Computed values

body-centered cubic tantalum (110), film 20.9 angstroms in thickness
functional: DFT (PBEsol)
computed VBM–CBM gap: 0.00 eV
experiment: bulk Ta (Im-3m): band gap 0 eV (a metal, no gap)

hexagonal lithium bismuthide in No. 194
functional: HSE06+D3(BJ)
computed VBM–CBM gap: 0.87 eV
experiment: Li3Bi (Fm-3m): band gap 0.7 eV (thermal gap)